Relaxed structures from a DFT study of S on C's site next to interstitial H in SiC (P63mc)

They can include metastable forms and reference structures, such as a clean host or a free molecule. Learned potentials proposed many of the starting structures, and made any amorphous part.

A periodic cell (C79HSSi80, charge +1), relaxed in HSE06:
161
Lattice="-6.1558 10.6622 0 7.6948 -2.6655 -10.0772 -12.3116 -5.3311 0" pbc="T T T"
Si 0 -5.327 -10.072
Si -1.536 -2.667 -10.076
Si -4.618 2.669 -10.074
C -6.154 -5.335 -8.191
C -3.078 -5.288 -8.219
C -7.682 -2.691 -8.192
C -4.617 -2.661 -8.189
C -1.534 -2.66 -8.189
C 1.539 -2.661 -8.19
C 4.607 -2.668 -8.189
C -6.121 -0.002 -8.19
C -3.064 0.002 -8.191
C 0.001 -0.011 -8.192
C 3.08 0.002 -8.187
S -9.234 0.056 -8.197
C 1.526 2.637 -8.193
C -10.838 2.674 -8.231
C -7.63 2.68 -8.226
C -4.61 2.665 -8.186
C -1.541 2.662 -8.189
C -6.155 5.344 -8.187
C -3.093 5.333 -8.191
C -0.037 5.325 -8.194
Si -6.134 -3.585 -7.556
Si 0.003 -3.551 -7.56
Si -3.073 -3.544 -7.567
Si -4.579 -0.893 -7.555
Si -1.533 -0.894 -7.559
Si 1.542 -0.891 -7.559
Si 4.622 -0.889 -7.558
Si -0.021 1.746 -7.558
Si -6.141 1.783 -7.55
Si -3.078 1.776 -7.556
Si -4.63 4.447 -7.558
Si -1.58 4.437 -7.559
Si -7.708 4.46 -7.552
Si -3.086 7.111 -7.56
Si -0.016 7.111 -7.555
Si -4.597 -6.213 -7.549
Si -7.486 -1.008 -7.475
Si 3.079 1.765 -7.546
Si 1.33 4.322 -7.477
Si -9.234 2.263 -7.395
H -9.238 3.652 -6.838
C -7.698 -6.219 -5.663
C -9.234 -3.551 -5.659
C -6.156 -3.555 -5.661
C -3.08 -3.552 -5.671
C -4.613 -0.889 -5.662
C -1.539 -0.889 -5.666
C 1.539 -0.886 -5.664
C -12.311 1.774 -5.662
C -6.154 1.776 -5.657
C -3.078 1.776 -5.663
C -0.003 1.774 -5.666
C -4.615 4.443 -5.663
C -1.541 4.441 -5.667
C -6.153 7.114 -5.663
C -3.078 7.108 -5.665
C -10.791 -0.903 -5.64
C -7.676 -0.901 -5.639
C -9.234 1.77 -5.603
C -10.797 4.457 -5.642
C -7.673 4.458 -5.646
Si -1.543 -2.668 -5.051
Si -6.166 -5.328 -5.026
Si -7.69 -2.684 -5.019
Si -4.614 -2.668 -5.038
Si -9.234 -0.006 -5.033
Si -6.136 0.009 -5.019
Si -3.074 0 -5.039
Si -0.003 -0.003 -5.047
Si 3.077 -0.002 -5.045
Si 1.534 2.644 -5.019
Si -10.787 2.677 -5.007
Si -7.679 2.678 -5.007
Si -4.614 2.668 -5.038
Si -1.543 2.663 -5.041
Si -9.235 5.337 -5.035
Si -6.148 5.339 -5.037
Si -3.079 5.33 -5.047
Si -0.018 5.338 -5.023
Si -4.617 7.998 -5.049
Si -1.539 7.997 -5.048
C -9.232 -5.323 -3.159
C -4.619 -2.666 -3.15
C -9.234 -0.007 -3.152
C -3.08 0 -3.152
C -0.003 0.006 -3.161
C -13.842 2.664 -3.16
C -1.539 2.666 -3.156
C -6.156 5.329 -3.15
C -3.071 5.327 -3.159
C -7.704 7.993 -3.162
C -10.774 -2.669 -3.143
C -7.694 -2.666 -3.144
C -12.313 0 -3.145
C -6.153 0.001 -3.142
C -10.777 2.667 -3.13
C -7.689 2.667 -3.131
C -4.615 2.666 -3.149
C -12.316 5.334 -3.14
C -9.235 5.332 -3.146
C -4.616 7.997 -3.148
Si -15.369 3.565 -2.56
Si -4.614 6.197 -2.556
Si -6.179 8.894 -2.563
Si -10.774 -4.445 -2.52
Si -7.692 -4.439 -2.514
Si -12.316 -1.779 -2.519
Si -9.232 -1.78 -2.514
Si -6.154 -1.777 -2.515
Si -3.083 -1.776 -2.524
Si -13.85 0.889 -2.524
Si -10.772 0.887 -2.514
Si -7.694 0.887 -2.514
Si -4.614 0.891 -2.515
Si -1.545 0.891 -2.526
Si -12.312 3.559 -2.512
Si -9.233 3.557 -2.513
Si -6.151 3.553 -2.514
Si -3.076 3.551 -2.523
Si -10.774 6.22 -2.516
Si -7.697 6.218 -2.526
C -15.367 3.563 -0.662
C -4.615 6.194 -0.653
C -6.179 8.891 -0.664
C -10.774 -4.443 -0.627
C -12.316 -1.776 -0.631
C -9.23 -1.775 -0.629
C -6.156 -1.775 -0.624
C -13.848 0.888 -0.628
C -10.771 0.887 -0.622
C -7.695 0.887 -0.624
C -4.617 0.89 -0.622
C -1.545 0.89 -0.637
C -12.312 3.555 -0.619
C -9.233 3.554 -0.621
C -6.153 3.553 -0.62
C -3.077 3.554 -0.627
C -13.847 6.224 -0.628
C -10.774 6.22 -0.622
C -7.697 6.217 -0.628
C -9.236 8.885 -0.626
Si -4.617 7.997 -0.302
Si -10.772 -2.653 -0.009
Si -15.375 -0.008 -0.012
Si -12.307 -0.004 -0.002
Si -6.155 0 0
Si -3.08 0.001 -0.002
Si -0.009 0.01 -0.019
Si -13.838 2.658 -0.01
Si -10.769 2.664 -0.001
Si -7.695 2.661 -0.003
Si -4.614 2.665 0.001
Si -1.536 2.663 0
Si -15.382 5.343 -0.014
Si -9.24 5.328 -0.002
Si -6.168 5.324 -0.013
Si -10.779 7.997 -0.002
Si -7.709 7.988 -0.016

A periodic cell (C79HSSi80, charge +2, net moment 1 μB), relaxed in HSE06:
161
Lattice="-6.1558 10.6622 0 7.6948 -2.6655 -10.0772 -12.3116 -5.3311 0" pbc="T T T"
Si -4.616 2.667 -10.076
C -6.166 -5.329 -8.197
C -3.078 -5.313 -8.208
C -7.684 -2.688 -8.193
C -4.615 -2.665 -8.189
C -1.536 -2.665 -8.189
C 1.542 -2.66 -8.191
C 4.614 -2.667 -8.189
S -9.234 0.031 -8.21
C -6.121 0.002 -8.19
C -3.063 0.002 -8.191
C 0 -0.013 -8.192
C 3.078 0.004 -8.188
C 1.525 2.638 -8.193
C -10.812 2.687 -8.211
C -7.652 2.691 -8.211
C -4.615 2.666 -8.187
C -1.542 2.664 -8.189
C -6.143 5.349 -8.194
C -3.091 5.335 -8.192
C -0.035 5.332 -8.194
Si -4.63 -6.191 -7.57
Si -6.136 -3.578 -7.556
Si -3.072 -3.548 -7.561
Si 0.007 -3.543 -7.561
Si -4.574 -0.892 -7.554
Si -1.534 -0.894 -7.558
Si 1.541 -0.89 -7.559
Si 4.612 -0.89 -7.559
Si -0.024 1.744 -7.558
Si -3.078 1.775 -7.555
Si -4.621 4.445 -7.559
Si -1.581 4.438 -7.558
Si -7.676 4.48 -7.575
Si -3.084 7.111 -7.559
Si -7.47 -1.015 -7.468
Si -6.139 1.784 -7.543
Si 3.077 1.765 -7.544
Si 1.312 4.313 -7.469
Si -0.016 7.113 -7.547
Si -9.232 2.13 -7.44
H -9.216 3.7 -6.636
C -7.694 -6.22 -5.666
C -9.233 -3.551 -5.658
C -6.154 -3.557 -5.663
C -3.08 -3.552 -5.666
C -4.612 -0.889 -5.662
C -1.539 -0.889 -5.666
C 1.539 -0.888 -5.664
C -12.31 1.773 -5.658
C -6.155 1.775 -5.654
C -3.078 1.776 -5.663
C -0.003 1.774 -5.666
C -10.773 4.443 -5.655
C -7.7 4.443 -5.658
C -4.619 4.441 -5.666
C -1.543 4.441 -5.666
C -6.156 7.11 -5.665
C -3.078 7.108 -5.664
C -10.792 -0.902 -5.639
C -7.675 -0.901 -5.638
C -9.233 1.782 -5.615
Si -6.167 -5.329 -5.032
Si -7.691 -2.688 -5.016
Si -4.614 -2.665 -5.035
Si -1.542 -2.665 -5.048
Si -9.234 -0.013 -5.034
Si -6.133 0.007 -5.014
Si -3.072 0.001 -5.037
Si -0.002 -0.003 -5.047
Si 3.077 -0.002 -5.045
Si 1.533 2.641 -5.018
Si -10.794 2.668 -4.999
Si -7.672 2.668 -4.999
Si -4.61 2.667 -5.035
Si -1.543 2.663 -5.039
Si -6.146 5.338 -5.044
Si -3.08 5.331 -5.046
Si -0.022 5.336 -5.018
Si -9.236 5.351 -5.018
Si -4.617 7.998 -5.047
Si -1.541 7.996 -5.045
C -9.231 -5.323 -3.16
C -9.234 -0.004 -3.155
C -3.079 0 -3.151
C -0.002 0.007 -3.161
C -13.842 2.663 -3.159
C -1.539 2.666 -3.153
C -6.163 5.325 -3.159
C -3.072 5.326 -3.16
C -7.704 7.993 -3.161
C -10.774 -2.668 -3.143
C -7.692 -2.667 -3.142
C -4.619 -2.666 -3.15
C -12.314 0 -3.143
C -6.152 0.001 -3.14
C -10.775 2.666 -3.131
C -7.691 2.665 -3.131
C -4.616 2.666 -3.148
C -12.31 5.33 -3.147
C -9.236 5.332 -3.141
C -4.617 7.996 -3.144
Si -15.367 3.566 -2.562
Si -4.617 6.194 -2.561
Si -6.181 8.897 -2.564
Si -10.774 -4.445 -2.525
Si -7.691 -4.441 -2.518
Si -12.316 -1.779 -2.518
Si -9.233 -1.781 -2.517
Si -6.152 -1.777 -2.515
Si -3.083 -1.775 -2.523
Si -13.851 0.888 -2.523
Si -10.773 0.885 -2.512
Si -7.692 0.885 -2.512
Si -4.612 0.89 -2.514
Si -1.544 0.891 -2.526
Si -12.312 3.557 -2.512
Si -9.233 3.556 -2.509
Si -6.151 3.551 -2.514
Si -3.077 3.55 -2.524
Si -10.775 6.222 -2.514
Si -7.697 6.22 -2.524
C -15.365 3.566 -0.659
C -4.618 6.194 -0.656
C -6.181 8.897 -0.661
C -10.773 -4.442 -0.629
C -12.314 -1.776 -0.628
C -9.231 -1.775 -0.628
C -6.154 -1.774 -0.625
C -13.849 0.888 -0.627
C -10.77 0.887 -0.622
C -7.695 0.886 -0.624
C -4.615 0.891 -0.621
C -1.543 0.89 -0.631
C -12.311 3.555 -0.62
C -9.232 3.554 -0.621
C -6.155 3.554 -0.621
C -3.079 3.555 -0.627
C -13.847 6.222 -0.627
C -10.775 6.22 -0.622
C -7.698 6.218 -0.628
C -9.236 8.886 -0.626
Si -4.618 7.998 -0.331
Si -10.772 -2.657 -0.015
Si -7.691 -2.659 -0.006
Si -12.306 -0.003 -0.003
Si -9.231 -0.001 0.001
Si -6.154 0.002 -0.001
Si -3.08 0.001 -0.003
Si -0.005 0.014 -0.023
Si -13.836 2.658 -0.012
Si -10.768 2.664 -0.002
Si -7.696 2.661 -0.003
Si -4.616 2.665 0
Si -1.54 2.666 -0.01
Si -15.385 5.346 -0.021
Si -9.24 5.328 -0.002
Si -6.171 5.323 -0.014
Si -3.064 5.324 -0.015
Si -10.778 7.997 -0.003
Si -7.711 7.988 -0.016

A periodic cell (C79HSSi80, charge +3), relaxed in HSE06:
161
Lattice="-6.1558 10.6622 0 7.6948 -2.6655 -10.0772 -12.3116 -5.3311 0" pbc="T T T"
Si 0.003 0.002 -10.074
Si -3.075 5.333 -10.075
Si 0.001 5.333 -10.075
C -6.167 -5.359 -8.187
C -3.06 -5.365 -8.201
C -7.729 -2.66 -8.193
S -4.617 -2.658 -8.225
C -1.486 -2.65 -8.206
C 1.556 -2.663 -8.19
C 4.618 -2.678 -8.19
C -9.234 -0.001 -8.189
C -6.176 0.026 -8.195
C -3.057 0.031 -8.191
C -0.001 0.002 -8.185
C 3.074 -0.001 -8.187
C -10.77 2.666 -8.188
C -7.701 2.66 -8.198
C -4.616 2.67 -8.191
C -1.531 2.681 -8.192
C 1.525 2.67 -8.19
C -6.15 5.331 -8.189
C -3.074 5.33 -8.189
C 0.004 5.336 -8.189
Si -4.615 -6.239 -7.55
Si 0.051 -3.558 -7.56
Si 1.538 -0.889 -7.555
Si 4.591 -0.924 -7.557
Si -9.237 1.772 -7.558
Si -6.168 1.811 -7.559
Si -3.058 1.823 -7.557
Si -0.006 1.781 -7.557
Si 3.032 1.773 -7.557
Si -7.665 4.409 -7.565
Si -4.606 4.446 -7.559
Si 1.533 4.445 -7.558
Si -1.532 4.454 -7.558
Si -3.072 7.101 -7.558
Si 0.001 7.104 -7.558
Si -6.397 -3.686 -7.468
Si -2.819 -3.682 -7.547
Si -7.71 -0.88 -7.544
Si -1.525 -0.874 -7.546
Si -4.617 -0.606 -7.474
H -4.064 -4.141 -5.791
C -7.694 -6.218 -5.665
C -9.239 -3.556 -5.665
C -3.1 -3.589 -5.692
C -10.776 -0.891 -5.662
C -7.693 -0.888 -5.657
C -1.557 -0.904 -5.655
C 1.535 -0.891 -5.662
C -12.314 1.779 -5.662
C -9.233 1.776 -5.664
C -6.154 1.783 -5.665
C -3.076 1.786 -5.665
C -0.007 1.771 -5.665
C -10.758 4.449 -5.652
C -7.666 4.42 -5.669
C -4.613 4.443 -5.667
C -1.537 4.447 -5.663
C -6.177 7.103 -5.664
C -3.085 7.108 -5.665
C -6.167 -3.551 -5.632
C -4.62 -0.831 -5.642
Si -6.166 -5.356 -5.004
Si -7.731 -2.654 -5.013
Si -4.692 -2.556 -4.992
Si -1.501 -2.645 -4.988
Si -9.241 -0.002 -5.043
Si -6.188 0.032 -5.011
Si -3.057 0.033 -5.008
Si 0.004 0 -5.033
Si 3.072 -0.002 -5.036
Si -7.691 2.645 -5.03
Si -10.776 2.652 -5.041
Si -4.614 2.673 -5.034
Si -1.537 2.672 -5.044
Si 1.532 2.662 -5.046
Si -9.175 5.198 -4.97
Si -6.138 5.324 -5.03
Si -3.078 5.331 -5.046
Si -0.001 5.331 -5.044
Si -4.616 7.999 -5.034
Si -1.545 7.995 -5.045
C -9.234 -5.332 -3.151
C -10.769 -2.673 -3.16
C -9.226 -0.002 -3.158
C -13.854 2.675 -3.16
C -10.771 2.675 -3.157
C -1.546 2.661 -3.158
C -3.088 5.329 -3.16
C -7.698 -2.665 -3.14
C -4.617 -2.657 -3.15
C -12.312 0.001 -3.138
C -6.157 0.005 -3.139
C -3.077 0.005 -3.138
C -0.004 -0.003 -3.149
C -7.694 2.665 -3.147
C -4.618 2.667 -3.15
C -12.313 5.33 -3.138
C -9.226 5.328 -3.131
C -6.156 5.329 -3.148
C -7.704 7.991 -3.139
C -4.622 7.995 -3.15
Si -12.314 -1.806 -2.564
Si -13.879 0.903 -2.564
Si -10.75 0.902 -2.562
Si -10.773 -4.449 -2.525
Si -7.702 -4.444 -2.513
Si -9.239 -1.777 -2.524
Si -6.169 -1.768 -2.504
Si -3.076 -1.765 -2.504
Si -7.693 0.892 -2.515
Si -4.616 0.897 -2.51
Si -1.536 0.89 -2.514
Si -9.229 3.542 -2.504
Si -15.395 3.556 -2.524
Si -12.315 3.551 -2.52
Si -6.154 3.553 -2.514
Si -3.081 3.554 -2.526
Si -10.776 6.217 -2.515
Si -7.682 6.215 -2.502
Si -4.62 6.22 -2.52
Si -6.15 8.888 -2.511
C -12.311 -1.805 -0.656
C -13.877 0.903 -0.658
C -10.747 0.905 -0.657
C -10.773 -4.447 -0.63
C -9.231 -1.777 -0.629
C -6.154 -1.776 -0.62
C -7.689 0.892 -0.624
C -4.615 0.89 -0.621
C -1.538 0.889 -0.621
C -15.392 3.553 -0.628
C -12.312 3.557 -0.626
C -9.232 3.556 -0.618
C -6.157 3.555 -0.621
C -3.081 3.553 -0.627
C -13.852 6.22 -0.623
C -10.771 6.224 -0.629
C -7.693 6.222 -0.621
C -4.62 6.22 -0.625
C -9.233 8.885 -0.622
C -6.156 8.885 -0.622
Si -12.313 0.002 -0.359
Si -10.757 -2.679 -0.03
Si -7.688 -2.668 -0.004
Si -9.212 -0.004 -0.03
Si -6.148 0.002 -0.001
Si -3.079 -0.002 -0.001
Si 0 -0.002 -0.002
Si -13.853 2.683 -0.019
Si -10.773 2.685 -0.014
Si -4.623 2.664 -0.001
Si -1.555 2.658 -0.015
Si -15.39 5.329 -0.011
Si -12.31 5.339 -0.005
Si -9.23 5.339 -0.001
Si -6.159 5.331 -0.001
Si -3.095 5.323 -0.018
Si -4.619 7.995 -0.002

A periodic cell (C79HSSi80, charge +3), relaxed in HSE06:
161
Lattice="-6.1558 10.6622 0 7.6948 -2.6655 -10.0772 -12.3116 -5.3311 0" pbc="T T T"
C -6.162 -5.336 -8.199
C -3.072 -5.332 -8.195
C -7.685 -2.696 -8.199
C -4.615 -2.67 -8.195
C -1.539 -2.668 -8.195
C 1.54 -2.663 -8.195
C 4.615 -2.669 -8.192
S -9.235 -0.01 -8.231
C -6.123 -0.003 -8.199
C -3.064 0.001 -8.198
C -0.002 -0.015 -8.198
C 3.077 0 -8.192
C 1.522 2.633 -8.198
C -10.791 2.689 -8.193
C -7.671 2.682 -8.208
C -4.62 2.662 -8.192
C -1.545 2.662 -8.194
C -6.135 5.349 -8.214
C -3.094 5.333 -8.194
C -0.037 5.333 -8.197
Si -4.633 -6.186 -7.568
Si -6.138 -3.583 -7.562
Si -3.073 -3.55 -7.575
Si 0.004 -3.542 -7.572
Si -4.572 -0.895 -7.563
Si -1.535 -0.894 -7.565
Si 1.539 -0.893 -7.564
Si 4.61 -0.893 -7.562
Si -0.028 1.74 -7.562
Si -6.137 1.773 -7.555
Si -3.079 1.773 -7.561
Si -4.621 4.441 -7.569
Si -1.586 4.436 -7.562
Si -7.65 4.477 -7.646
Si -3.085 7.109 -7.563
Si -7.46 -1.028 -7.47
Si 3.074 1.761 -7.548
Si -9.232 2.031 -7.483
Si 1.296 4.302 -7.47
Si -0.016 7.112 -7.548
H -8.757 4.046 -5.834
C -7.699 -6.223 -5.67
C -9.239 -3.554 -5.662
C -6.158 -3.556 -5.667
C -3.082 -3.524 -5.676
C -4.61 -0.889 -5.67
C -1.54 -0.884 -5.672
C 1.533 -0.893 -5.669
C -12.309 1.777 -5.662
C -6.135 1.752 -5.665
C -3.078 1.778 -5.669
C -0.005 1.776 -5.671
C -7.708 4.392 -5.715
C -4.654 4.438 -5.672
C -1.554 4.441 -5.67
C -10.769 4.457 -5.658
C -6.173 7.101 -5.672
C -3.085 7.105 -5.668
C -10.797 -0.9 -5.644
C -7.679 -0.902 -5.643
C -9.224 1.797 -5.644
Si -0.004 0.001 -5.05
Si -3.093 5.33 -5.05
Si -4.621 7.995 -5.05
Si -6.178 -5.329 -5.034
Si -7.699 -2.69 -5.019
Si -4.632 -2.65 -5.037
Si -1.541 -2.647 -5.047
Si -9.24 -0.011 -5.043
Si -6.13 -0.011 -5.016
Si -3.073 0.004 -5.039
Si 3.071 -0.005 -5.05
Si -7.633 2.588 -4.991
Si 1.53 2.641 -5.022
Si -10.795 2.672 -5.009
Si -4.606 2.661 -5.036
Si -1.543 2.663 -5.041
Si -0.029 5.337 -5.021
Si -6.155 5.353 -5.03
Si -9.334 5.458 -4.964
Si -1.546 7.995 -5.049
C -9.236 -5.326 -3.164
C -4.623 -2.666 -3.154
C -9.238 -0.002 -3.166
C -3.081 0 -3.154
C -0.005 0.008 -3.165
C -13.846 2.66 -3.165
C -4.619 2.663 -3.153
C -1.541 2.665 -3.155
C -12.316 5.33 -3.151
C -6.181 5.319 -3.166
C -3.081 5.322 -3.166
C -7.708 7.996 -3.164
C -10.778 -2.669 -3.147
C -7.697 -2.668 -3.146
C -12.318 -0.002 -3.147
C -6.154 -0.002 -3.145
C -10.775 2.666 -3.143
C -7.691 2.66 -3.14
C -9.239 5.338 -3.132
C -4.625 7.993 -3.146
Si -15.369 3.564 -2.57
Si -4.621 6.189 -2.568
Si -6.185 8.902 -2.566
Si -10.777 -4.445 -2.53
Si -7.698 -4.444 -2.523
Si -12.318 -1.781 -2.521
Si -9.239 -1.781 -2.524
Si -6.157 -1.777 -2.519
Si -3.088 -1.772 -2.523
Si -13.857 0.885 -2.529
Si -10.778 0.884 -2.52
Si -7.696 0.875 -2.513
Si -4.614 0.888 -2.515
Si -1.545 0.891 -2.527
Si -9.238 3.548 -2.516
Si -6.151 3.544 -2.515
Si -3.078 3.547 -2.526
Si -12.316 3.555 -2.519
Si -10.793 6.229 -2.505
Si -7.699 6.231 -2.517
C -15.368 3.561 -0.666
C -4.624 6.187 -0.666
C -6.184 8.898 -0.661
C -10.774 -4.443 -0.633
C -12.315 -1.78 -0.629
C -9.235 -1.776 -0.633
C -6.154 -1.774 -0.632
C -13.853 0.884 -0.634
C -10.773 0.886 -0.63
C -7.698 0.884 -0.629
C -4.617 0.889 -0.625
C -1.543 0.887 -0.63
C -12.313 3.552 -0.627
C -9.233 3.554 -0.631
C -6.158 3.551 -0.627
C -3.081 3.551 -0.631
C -13.851 6.219 -0.63
C -10.779 6.219 -0.621
C -7.701 6.218 -0.629
C -9.239 8.884 -0.628
Si -4.621 7.993 -0.358
Si -10.775 -2.66 -0.019
Si -7.69 -2.658 -0.027
Si -12.309 -0.005 -0.011
Si -9.235 -0.001 -0.007
Si -6.156 0.001 -0.006
Si -3.082 -0.001 -0.005
Si -0.003 0.016 -0.022
Si -13.837 2.652 -0.022
Si -10.77 2.662 -0.01
Si -7.698 2.659 -0.008
Si -4.618 2.662 -0.004
Si -1.542 2.663 -0.014
Si -15.39 5.34 -0.034
Si -12.315 5.328 -0.005
Si -9.243 5.326 -0.005
Si -6.175 5.319 -0.017
Si -3.067 5.319 -0.022
Si -10.78 7.998 -0.006
Si -7.715 7.989 -0.018
